1. gas-phase dissociative ionization e⁻ + ZnEt(nBu) → Zn(nBu) + C2H5⁺ + 2 e⁻: ωB97M-V//ωB97X-D3(BJ) (remark: not checked against measurements) thermochemical threshold Eth(0 K) 10.85 eV
2. the gas-phase dissociative ionization e⁻ + AgCl(PH3) → Ag(PH3) + Cl⁺ + 2 e⁻: r2SCAN-D4//ωB97X-D3(BJ) (remark: not checked against measurements) thermochemical threshold Eth(0 K) 17.39 eV
3. gas-phase electron–BCl2(NH3) collision process yielding the BCl(NH3)⁺ fragment ion, a neutral Cl atom and 2 free electrons: B2GP-PLYP-D3(BJ)//ωB97X-D3(BJ) (remark: not checked against measurements) thermochemical threshold Eth(0 K) 10.78 eV
4. the gas-phase dissociative electron attachment e⁻ + SeO2Cl → SeOCl⁻ + O: CCSD(T)//ωB97X-D3(BJ) (remark: not checked against measurements; a ground state's spin is unsure) thermochemical threshold Eth(0 K) 0.34 eV
5. gas-phase dissociative ionization e⁻ + TaMeCl3 → TaMeCl2⁺ + Cl + 2 e⁻: r2SCAN-D4//ωB97X-D3(BJ) (remark: not checked against measurements) thermochemical threshold Eth(0 K) 11.73 eV
6. gas-phase ion-pair formation e⁻ + CHCl=CHCl → CHCl⁺ + CHCl⁻ + e⁻, parent molecule: (Z)-1,2-dichloroethylene: r2SCAN-D4//ωB97X-D3(BJ) (remark: not checked against measurements) thermochemical threshold Eth(0 K) 14.23 eV
7. the gas-phase dissociative ionization e⁻ + BiH → Bi + H⁺ + 2 e⁻: PBE0-D3(BJ)//ωB97X-D3(BJ) (remark: not checked against measurements) thermochemical threshold Eth(0 K) 15.82 eV
8. the gas-phase dissociative electron attachment e⁻ + TeMe(NHMe) → TeMe⁻ + NHMe: CCSD(T)//ωB97X-D3(BJ) (remark: not checked against measurements) thermochemical threshold Eth(0 K) 0.30 eV
9. dissociative electron ionisation of an isolated RhBr(CO) molecule into RhBr⁺, neutral CO and 2 outgoing electrons: PBE0-D3(BJ)//ωB97X-D3(BJ) (remark: not checked against measurements) thermochemical threshold Eth(0 K) 10.65 eV
10. dissociative ionization of gaseous TaCl3Br into TaCl2Br + Cl⁺ + 2 e⁻ by electron impact: ωB97M-V//ωB97X-D3(BJ) (remark: not checked against measurements; a ground state's spin is unsure) thermochemical threshold Eth(0 K) 17.43 eV
11. gas-phase dissociative electron attachment e⁻ + InMe2(acac) → InMe2⁻ + acac, acac: acetylacetonato: B2GP-PLYP-D3(BJ)//ωB97X-D3(BJ) (remark: not checked against measurements) thermochemical threshold Eth(0 K) 3.00 eV
12. dissociative ionization of gaseous CHClI into CHCl + I⁺ + 2 e⁻ by electron impact: PBE0-D3(BJ)//ωB97X-D3(BJ) (remark: not checked against measurements; a ground state's spin is unsure) thermochemical threshold Eth(0 K) 13.03 eV